DFT results

- third transition state in the aqueous cleavage of the Ge-O bond of Ge(OH)3-OSiH3 (a cluster model of SiGe's oxide) by NH3, 3 further explicit waters, etchant at 1 mol/L, associative path; at this point: 2 H transfers: B3LYP-D4/C-PCM Ge–O_LG distance (LG: leaving group) 2.001 angstrom, magnitude of the imaginary frequency ν‡ 557 1/cm
- third transition state in the aqueous cleavage of the Ge-O bond of Ge(OH)3-OGe(OH)3 (a cluster model of GeO2) by H2O2 (keeping its O-O bond), 3 further explicit waters, etchant at 1 mol/L, associative path; at this point: Ge-O breaks: B3LYP-D4/C-PCM Ge–O_LG distance (LG: leaving group) 2.439 angstrom, magnitude of the imaginary frequency ν‡ 68 1/cm
- the second intermediate in the aqueous cleavage of the Ge-O bond of Ge(OH)3-OH by HCl, 3 further explicit waters, etchant at 1 mol/L, its parts already together, associative path; at this point: adduct: B3LYP-D4/C-PCM Ge–O_LG distance (LG: leaving group) 1.960 angstrom, new Ge–Cl bond length 2.360 angstrom, angle between the newly formed bond and the leaving-group bond 178 °
- second intermediate in the aqueous cleavage of the Ge-O bond of GeF3-OSiH3 (a cluster model of SiGe's oxide) by HCl, 3 further explicit waters, etchant at 1 mol/L, its parts already together, associative path; at this point: adduct: B3LYP-D4/C-PCM Ge–O_LG distance (LG: leaving group) 1.884 angstrom, new Ge–Cl bond length 2.257 angstrom, angle between the newly formed bond and the leaving-group bond 96 °
- first intermediate in the aqueous cleavage of the Ge-O bond of Ge(OH)3-OSi(OH)3 (a cluster model of SiGe's oxide) by H2O2 (keeping its O-O bond), 3 further explicit waters, etchant at 1 mol/L, associative path; at this point: adduct: B3LYP-D4/C-PCM Ge–O_LG distance (LG: leaving group) 1.815 angstrom
- the second intermediate in the aqueous cleavage of the Ge-O bond of Ge(OH)F2-OGe(OH)3 (a cluster model of GeO2) by HCl, 3 further explicit waters, etchant at 1 mol/L, its parts already together, associative path; at this point: adduct: B3LYP-D4/C-PCM Ge–O_LG distance (LG: leaving group) 1.820 angstrom, new Ge–Cl bond length 2.261 angstrom, angle between the newly formed bond and the leaving-group bond 97 °
- third intermediate in the aqueous cleavage of the Ge-O bond of GeCl3-OGeH3 (a cluster model of GeO2) by acid hydrolysis with H3O⁺, 3 further explicit waters, etchant at 1 mol/L, associative path; at this point: adduct: B3LYP-D4/C-PCM Ge–O_LG distance (LG: leaving group) 1.994 angstrom
- first transition state of Ge-O bond breaking in the aqueous etching of SiGe by HF (modeled with the GeH2(SiH3)-OH cluster), 3 further explicit waters, etchant at 1 mol/L, associative path; at this point: Ge-F forms and 4 H transfers: B3LYP-D4/C-PCM Ge–O_LG distance (LG: leaving group) 1.967 angstrom, magnitude of the imaginary frequency ν‡ 470 1/cm, forming Ge–F bond distance 2.182 angstrom, angle θ between the incipient bond and the bond to the leaving group (LG) 171 °